formula & space group & system & functional & remark & defect density required to reduce the lattice thermal conductivity by 10% at room temperature [cm⁻³] & defect density required to reduce the lattice thermal conductivity by 50% at room temperature [cm⁻³] \\
\hline
3C-SiC & F-43m & Gd on Si's site, charge -1, no free-carrier scattering & r2SCAN + T-matrix and Boltzmann transport & this method missed its lab check on dopants that give free carriers; the defect's scattering is probably a little low & 1.9e+18 & 3.9e+19 \\